When the aqueous half-reaction [TiOCl4]²⁻ + H2O + H⁺ + e⁻ ⇌ [TiCl4(OH)(H2O)]²⁻ is calculated with r2SCAN-D4/SMD//B3LYP-D4 with no outer waters (remark: the same calculation in ωB97M-V/SMD missed its lab check; the method's mean absolute error on like measurements is 0.26 V), the standard potential E° vs. SHE is -0.64 V. We ran r2SCAN-D4/SMD//B3LYP-D4 with 12 explicit outer waters on the aqueous half-reaction [TiCl<sub>3</sub>(OH)(H<sub>2</sub>O)<sub>2</sub>] + H⁺ + e⁻ ⇌ [TiCl<sub>3</sub>(H<sub>2</sub>O)<sub>3</sub>] (remark: the method's mean absolute error on like measurements is 0.30 V) and found that its standard potential E° vs. SHE is -0.37 V. When the aqueous half-reaction [WO<sub>2</sub>F<sub>2</sub>(OH)<sub>2</sub>]²⁻ + H⁺ + e⁻ ⇌ [WOF<sub>2</sub>(OH)<sub>3</sub>]²⁻ is calculated with PBE0-D3(BJ)/SMD//B3LYP-D4 with no outer waters (remark: the same calculation in ωB97M-V/SMD missed its lab check; the method's mean absolute error on like measurements is 0.38 V), the standard potential E° vs. SHE is -0.61 V. We ran PBE0-D3(BJ)/SMD//B3LYP-D4 with no outer waters on aqueous [PtCl2(OH)4]²⁻ + 2 H⁺ + 2 e⁻ → [PtCl2(OH)2]²⁻ + 2 H2O (remark: the same calculation in ωB97M-V/SMD missed its lab check; the method's mean absolute error on like measurements is 0.38 V) and found that its standard potential E° vs. SHE is 1.03 V. When the aqueous-phase redox equilibrium [GeCl<sub>2</sub>(OH)<sub>3</sub>]⁻ + 2 e⁻ + 2 H⁺ ⇌ [GeCl<sub>2</sub>(OH)]⁻ + 2 H<sub>2</sub>O is calculated with DLPNO-CCSD(T)/CBS//B3LYP-D4 plus ωB97M-V/SMD solvation with no outer waters (remark: the same calculation in ωB97M-V/SMD missed its lab check; the method's mean absolute error on like measurements is 0.29 V), the standard potential E° vs. SHE is 0.05 V. We ran LC-ωPBE-D3(BJ)/SMD//B3LYP-D4 with no outer waters and a literature proton hydration energy on the [Ru(C<sub>6</sub>H<sub>5</sub>O<sub>7</sub>)(H<sub>2</sub>O)<sub>3</sub>]/[Ru(C<sub>6</sub>H<sub>5</sub>O<sub>7</sub>)(H<sub>2</sub>O)<sub>3</sub>]⁻ couple in aqueous solution (ligand, in any protonation state: citrate) (remark: the same calculation in ωB97M-V/SMD missed its lab check; the method's mean absolute error on like measurements is 0.44 V) and found that its standard potential E° vs. SHE is -0.30 V. When the aqueous half-reaction [VOCl2(OH)(H2O)]⁻ + H2O + H⁺ + e⁻ ⇌ [VCl2(OH)2(H2O)2]⁻ is calculated with ωB97M-V/SMD//B3LYP-D4 with no outer waters (remark: this method missed its lab check; the method's mean absolute error on like measurements is 0.49 V), the standard potential E° vs. SHE is 0.33 V. We ran r2SCAN-D4/SMD//B3LYP-D4 with 12 explicit outer waters on the reduction half-reaction of [VOF<sub>3</sub>(H<sub>2</sub>O)]⁻ in aqueous solution, [VOF<sub>3</sub>(H<sub>2</sub>O)]⁻ + H<sub>2</sub>O + H⁺ + e⁻ → [VF<sub>3</sub>(OH)(H<sub>2</sub>O)<sub>2</sub>]⁻ (remark: the method's mean absolute error on like measurements is 0.30 V) and found that its standard potential E° vs. SHE is -0.10 V.